gas-phase dissociation RhCp(CNMe) → RhCp + CNMe, CNMe: methyl isocyanide by PBE0-D3(BJ)//ωB97X-D3(BJ) (remark: not checked against measurements; a ground state's spin is unsure) => bond dissociation energy at 0 K 1.99 eV
gaseous CdH, name: cadmium monohydride by ωB97M-V//ωB97X-D3(BJ) => change in the cation's energy on relaxing from the neutral's geometry -0.06 eV, change in the anion's energy on relaxing from the neutral's geometry -0.09 eV